DFT results

formula & symmetry & case & functional & d ln ρ$_{e}$-ph/dT at room temperature (r2SCAN, SOC-corrected where applicable) [% per K] \\
\hline
cobalt nickel platinum silicide (CoNiPtSi₆) & Imm2, #44 & spin-orbit: if heavy & Ziman's formula (on r2SCAN's electron-phonon coupling, with PBEsol's spin-orbit correction) & 0.408 \\
ReTcB4 & Pmm2 & - & Ziman's formula (on r2SCAN's electron-phonon coupling, with PBEsol's spin-orbit correction) & 0.410 \\
Pt4TeSe4 & P-3m1 & spin-orbit: if heavy & Ziman's formula (on r2SCAN's electron-phonon coupling, with PBEsol's spin-orbit correction) & 0.349 \\
Ba$_{8}$Pd$_{3}$Pt$_{2}$ & C2/m, monoclinic & - & Ziman's formula (on r2SCAN's electron-phonon coupling, with PBEsol's spin-orbit correction) & 0.338 \\
Hf3C2N & P-3m1 & - & Ziman's formula (on r2SCAN's electron-phonon coupling, with PBEsol's spin-orbit correction) & 0.469 \\
TaMn & Pm-3m & spin-orbit: if heavy & Ziman's formula (on r2SCAN's electron-phonon coupling, with PBEsol's spin-orbit correction) & 0.393 \\
GeSnTe$_{2}$Zr$_{2}$ & P4/nmm, tetragonal & spin-orbit: if heavy & Ziman's formula (on r2SCAN's electron-phonon coupling, with PBEsol's spin-orbit correction) & 0.358 \\
SrSc3Te6 & C2/m & spin-orbit: if heavy & Ziman's formula (on r2SCAN's electron-phonon coupling, with PBEsol's spin-orbit correction) & 0.356 \\
β-Si$_{2}$Th & - & spin-orbit: if heavy & Ziman's formula (on r2SCAN's electron-phonon coupling, with PBEsol's spin-orbit correction) & 0.391 \\
Sc2IrAl & Fm-3m & spin-orbit: if heavy & Ziman's formula (on r2SCAN's electron-phonon coupling, with PBEsol's spin-orbit correction) & 0.362 \\
Pt$_{4}$Se$_{3}$Te & Cm, monoclinic & spin-orbit: if heavy & Ziman's formula (on r2SCAN's electron-phonon coupling, with PBEsol's spin-orbit correction) & 0.351 \\
O$_{2}$Os & P4$_{2}$/mnm, tetragonal & spin-orbit: if heavy & Ziman's formula (on r2SCAN's electron-phonon coupling, with PBEsol's spin-orbit correction) & 0.544 \\
AgAuPd & Cmmm, orthorhombic & spin-orbit: if heavy & Ziman's formula (on r2SCAN's electron-phonon coupling, with PBEsol's spin-orbit correction) & 0.349 \\
Mg$_{2}$N$_{6}$Ti$_{3}$W & R3m, rhombohedral & spin-orbit: if heavy & Ziman's formula (on r2SCAN's electron-phonon coupling, with PBEsol's spin-orbit correction) & 0.437 \\
B$_{4}$TiW$_{3}$ & Pmm2, orthorhombic & spin-orbit: if heavy & Ziman's formula (on r2SCAN's electron-phonon coupling, with PBEsol's spin-orbit correction) & 0.432 \\
Sc8Tc4Cu3Au & Pm-3m & spin-orbit: if heavy & Ziman's formula (on r2SCAN's electron-phonon coupling, with PBEsol's spin-orbit correction) & 0.373 \\